First-principles data

OFR2 gives dysprosium nickel phosphide (DyNi2P2) (space group I4/mmm) a density of electronic states g(E) within roughly 0.2 eV on either side of the Fermi level of 0.794 states/eV per atom, a DOS spin polarization near E_F of -50.99 % and a largest local magnetic moment (spin contribution) of 4.534 μ_B.
DFT-HSE06 gives a substitutional Ge impurity at the Sc site (8-fold site) in scandium silicide (Sc5Si3) (space group P63/mcm) (site fraction 1/20) a ΔE_sub of 2.04 eV.
rev-vdW-DF2 gives a substitutional I impurity at the Te site (site 2 of 4) in NbMo3Se4Te4 (space group P3m1) (6.25% I doping) a density of electronic states g(E) within roughly 0.4 eV on either side of the Fermi level of 0.250 states/eV per atom.
MACE-MPA-0 (machine-learned potential) gives a substitutional Cd impurity at the Tl site in TlO4Br (space group Pnma) (site fraction 1/4) (remark: doubtful: it relaxed to a cell whose proportions differ from the given one's by over 8%) a ΔE_sub of 0.08 eV.
DFT-PBEsol predicts that Si substituting for Ge (3-fold site) in Ca3Pt2Rh2Ge4 (space group C2/m) (1 in 12) has a density of electronic states g(E) within roughly 0.4 eV on either side of the Fermi level of 0.407 states/eV per atom.
r²SCAN+rVV10 gives an isolated sheet of platinum nickel oxide (Pt3NiO8) (space group R-3m) (1L) an ionization potential of 7.57 eV.
r²SCAN+SOC gives the (001) TlCO2H surface (space group Pnna) (d_slab = 11.7 Å) (remark: doubtful: it includes the strain energy of another functional's geometry) a specific surface energy of 0.24 J m⁻².
BLYP predicts that Ir substituting for Sr (10-fold site) in Sr3V2O8 (space group R-3m) (1 in 6) has a net magnetic moment of the simulation cell (spin only) of 3 μ_B.
r²SCAN+D3(BJ)-ATM predicts that the (110) surface of Sc4AuGa3 (space group P4/mmm) (9.4 Å film) has a calculated VBM–CBM gap of 0.00 eV.
DFT-HSE06 predicts that the (010) surface of Mg2Cd3STe4 (space group Cm) (9.0 Å film) has a specific surface energy of 0.28 J m⁻².
r²SCAN+rVV10+SOC gives a neutral Al-on-Ag antisite (next to 4 Ag and 6 Al) in YAg5Al7 (space group C2) (26-atom cell, from the pure elements) (remark: doubtful: it includes the strain energy of another functional's geometry) an E_form of 0.32 eV.
r²SCAN+D3(BJ) predicts that the (110) BeGeSb2 surface (space group I-42d) (d_slab = 8.2 Å) (remark: doubtful: the gap is so narrow that the bands may be crossed or inverted) has a calculated VBM–CBM gap of 0.06 eV.
DFT-r2SCAN gives Ag substituting for Ni (site 4 of 4) in MnFe2Ni9 (space group Cmmm) (11.1% Ag) a cell length a of 5.125 angstrom, a lattice parameter b of 15.53 angstrom, a unit-cell edge length c of 3.486 angstrom, a mean dopant-site bond length (CN = 12) of 2.604 angstrom and a per-atom volume change ΔV/V_0 of 5.446 %.
WC predicts that a substitutional P impurity at the N site (5-fold site) in niobium nitride (Nb4N5) (space group I4/m) (site fraction 1/20) (remark: doubtful: it includes the strain energy of another functional's geometry) has a ΔE_sub of 3.39 eV.
DFT-HSE06 predicts that a neutral vacancy on the Hg sublattice (site 1 of 2) in cadmium mercury selenide (Cd5Hg2Se7) (space group P1) (28-atom cell, chemical potentials of the pure elements) (remark: doubtful: it includes the strain energy of another functional's geometry) has an E_form of 3.41 eV.
vdW-DF3-opt2 predicts that a substitutional Sn impurity at the As site (site 2 of 2) in In4As3Sb (space group Pmm2) (site fraction 1/12) has a calculated ε(lowest unoccupied) − ε(highest occupied) of 0.000 eV.
DFT-PBEsol predicts that the (10-10) Zr6GeBi2 surface (space group P-62m) (d_slab = 19.8 Å) has a specific surface energy of 1.41 J m⁻².
PET-OMat-S (machine-learned potential) predicts that a substitutional Ni impurity at the Fe site (12-fold site) in iron gallium phosphide (Fe5GaP) (space group P4/mmm) (site fraction 1/20) has a ΔE_sub of -0.11 eV.
vdW-DF3-opt1 gives Si substituting for Al (site 2 of 2) in InAl2N3 (space group R3) (1 in 8) a calculated largest energy gap near the Fermi level of 1.561 eV and a calculated ε(lowest unoccupied) − ε(highest occupied) of 0.000 eV.
DFT-HSE06 gives a substitutional Pb impurity at the Sb site in stephanite (Ag5SbS4) (site fraction 1/4) (remark: doubtful: it includes the strain energy of another functional's geometry) a ΔE_sub of 0.65 eV.
DFT-r2SCAN predicts that a substitutional Sb impurity at the Te site in Cd5S3Te2 (space group Cm) (site fraction 1/6) (remark: doubtful: the moment doesn't fit the electron count, so bands are partly filled on this k-mesh) has a calculated ε(lowest unoccupied) − ε(highest occupied) of 0.000 eV.
MACE-MPA-0 (machine-learned potential) gives palladium platinum silicide (Pd3PtSi4) (space group Pm) an enthalpy of formation of -0.59 eV atom⁻¹.
SG4 gives a (001)-oriented surface of Hf-Ni-Cu compound Hf2Ni3Cu4 (space group C2/m) (d_slab = 12.0 Å) a WF of 4.66 eV.
DFT-HSE06 predicts that a (100)-oriented surface of cadmium zinc telluride (Cd4ZnTe5) (space group I-4) (d_slab = 15.2 Å) has a calculated direct gap E_g,dir of 1.676 eV. Measurements on Cd0.8Zn0.2Te (alloy, F-43m) find an optical gap of 1.57 eV (300 K, transmission cut-on energy, optical transmission).
DFT-r2SCAN gives the (11-20) surface of W2C (space group P-31m) (10.4 Å film) a density of electronic states g(E) within roughly 0.2 eV on either side of the Fermi level of 0.568 states/eV per atom.
PET-OMat-S (machine-learned potential) predicts that the Mn-Ni compound MnNi2 (space group I41/amd) has a volume per atom of 11.6 A^3/atom.
DFT-HSE06 predicts that a neutral Ge interstitial in cobalt nickel germanide (Co3NiGe8) (space group C2) (simulation box of 36 atoms) has a density of electronic states g(E) within roughly 0.4 eV on either side of the Fermi level of 0.220 states/eV per atom.
DFT (LDA) predicts that Zr3Co (space group Cmcm) (remark: doubtful: it includes the strain energy of another functional's geometry) has an enthalpy of formation of -0.24 eV atom⁻¹.
DFT (LDA) gives a (10-10)-oriented surface of Zr-In compound Zr3In (space group P63/mmc) (d_slab = 10.8 Å) a density of electronic states g(E) within roughly 0.2 eV on either side of the Fermi level of 1.000 states/eV per atom.
DFT-r2SCAN predicts that a (110)-oriented surface of strontium molybdenum fluoride (SrMoF6) (space group Fm-3m) (d_slab = 9.2 Å) has an electron affinity χ of 4.74 eV.
MACE-MPA-0 (machine-learned potential) predicts that a neutral B vacancy (10-fold site) in Mn6B2Si (space group Immm) (36-atom cell, from the pure elements) has an E_form of 1.90 eV.
PET-OMat-S (machine-learned potential) gives Sc3AsTe (space group P21/m) (remark: without LO-TO splitting) a top zone-centre optical mode of 262 cm⁻¹.